Calculated properties

Within vdW-DF-cx, Mg3Cd2O5 in I4/mmm ((100) biaxial strain, ε∥ = +2.4%, ε⊥ = 0) is found to have a CBM effective mass of 0.20 m_0.
Mg3Hf2O7 in Cmc21 was studied in GGA-PBEsol, where its CBM effective mass equals 0.41 m_0.
Within GFN1-xTB (tight binding), GeSi4C5 in Imm2 is found to have a CBM effective mass of 0.41 m_0.
Within r²SCAN, YAl3O6 in R3 (at the lattice parameters of InAl3O6) is found to have a CBM effective mass of 0.50 m_0.
ScInO3 in C2/m was studied in vdW-DF-cx, where its CBM effective mass equals 0.41 m_0.
YScInN3 in P3m1 was studied in GGA-PBE, where its CBM effective mass equals 0.47 m_0.
CdI2-type hafnium diselenide ([11-20], [0001] shear strain component = +1.2%) was studied in PBE+D3(BJ) (remark: doubtful: the gap is so narrow that the bands may be inverted), where its CBM effective mass equals 0.40 m_0.
Within mBJ, mercury titanate in R-3c (+2% uniaxial strain parallel to [1-100]) is found to have a CBM effective mass of 0.63 m_0.
ScSnGeSbSe5 in P3m1 was studied in rVV10, where its CBM effective mass equals 0.55 m_0.
Within LDA, MnTi2SnO6 in R3 (remark: doubtful) is found to have a CBM effective mass of 2.26 m_0.
Within GGA-PBE, CsSnClI2 in Pmmm is found to have a CBM effective mass of 0.78 m_0.
When unstrained SiC (phase not stated) is measured, the electron mass is 0.6 m_e (mean value). Within GGA-PBE, silicon carbide in P3m1 (ε_biax = +1.5% in the (10-10) plane) is found to have a CBM effective mass of 0.36 m_0.
Within GGA-PBE, Hf3ZrSe8 in P-42m is found to have a CBM effective mass of 0.44 m_0.
AlBNAs in P-6m2 ((0001) biaxial strain, ε∥ = +1%, ε⊥ = 0) was studied in SCAN, where its CBM effective mass equals 0.27 m_0.
LaScBr4Cl2 in Pm (+1.5% uniaxial strain parallel to [001]) was studied in PW91, where its CBM effective mass equals 1.88 m_0.
Within GGA-PBE, Mg2Zn3S4Se in R3m (+3% uniaxial strain parallel to [11-20]) is found to have a CBM effective mass of 0.18 m_0.